Calculated properties

We ran r2SCAN on Ti6ZnIn3 [P21/m] and found that its total magnetic moment per atom is 0.00 μB/atom.

When monoclinic Ca2 O6 Ti1 V1 [P2₁/c] is calculated with r2SCAN+U, the total magnetic moment per atom is 0.10 μB/atom.

We ran r2SCAN+U on tetragonal Mn1 Ni1 O6 Te1 [P4₂nm] and found that its VBM offset between the two spin channels is 0.15 eV and its energy of the other spin channel's band edge above the conduction band minimum is 1.11 eV.

We ran r2SCAN on orthorhombic Al3 Au1 Hf4 [Pmm2] and found that its colour parameter L* is 74, its color coordinate a* is 2, its color parameter b* is 1 and its CIELAB chroma C* is 3.

When Hf6Sn2C [Fm-3m] is calculated with r2SCAN, the shear elastic modulus is 56.7 GPa, the Young's modulus of elasticity is 149 GPa, the negative ratio of transverse to axial strain is 0.32, the density ρ is 12.4 g/cm³, the bulk modulus (K) is 136 GPa and the Ranganathan–Ostoja-Starzewski anisotropy index is 1.4.

We ran r2SCAN+rVV10 on monoclinic Bi5 Sr5 Zn2 [C2/m] and found that its average partial charge on strontium by Bader partitioning is 1.37 e, its average partial charge on zinc by Bader partitioning is -0.19 e and its average partial charge on bismuth by Bader partitioning is -1.29 e.

When monoclinic Ga2 Ni1 Sr2 [C2/m] is calculated with r2SCAN, the σ_abs/V for a small spherical nanoparticle in water at λ = 400–700 nm is 28 μm²/μm³ and the σ_abs/V for a small spherical nanoparticle in water at λ = 700–1350 nm is 6.2 μm²/μm³.

When Y6Ge3SeS2 [C2/m] is calculated with r2SCAN, the plasma frequency is 2.15 eV, the √⟨v_F²⟩ is 5.26 ×10⁵ m/s, the product of electrical resistivity ρ and carrier mean free path λ is 59.2 ×10⁻¹⁶ Ω m², the ħω_p,min is 1.90 eV, the ħω_p (max) is 2.33 eV and the product of bulk resistivity and mean free path (ρ0λ) along the optimal axis is 50.8 ×10⁻¹⁶ Ω m².

When monoclinic Ag1 Te5 Y6 [C2/m] is calculated with r2SCAN+rVV10, the orbital-resolved DOS at EF for Ag 4d (eV⁻¹ per Ag atom) is 0.055, the orbital-resolved DOS at EF for Y 4d (eV⁻¹ per Y atom) is 0.56, the orbital-resolved DOS at EF for Te 5s (eV⁻¹ per Te atom) is 0.004 and the orbital-resolved DOS at EF for Te 5p (eV⁻¹ per Te atom) is 0.069.

We ran HSE06 on RbIO2F2 [Pca21] and found that its calculated minimum direct band gap is 5.70 eV, its bandgap calculated with spin–orbit coupling (SOC) is 5.47 eV and its calculated direct gap Eg,dir with spin-orbit coupling included is 5.48 eV.

When Li2CdPb [F-43m] is calculated with r2SCAN, the NN Li–Cd separation is 3.00 Å, the smallest lithium–lithium separation d_min is 3.00 Å and the NN Li–Pb separation is 3.00 Å.

When hexagonal Al3 Ir1 Ni1 Pt1 Zr3 [P6̄] is calculated with r2SCAN, the average partial charge on zirconium by Bader partitioning is 1.66 e, the average partial charge on nickel by Bader partitioning is -3.00 e, the average partial charge on iridium by Bader partitioning is -3.04 e, the average partial charge on platinum by Bader partitioning is -2.77 e and the average partial charge on aluminum by Bader partitioning is 1.28 e.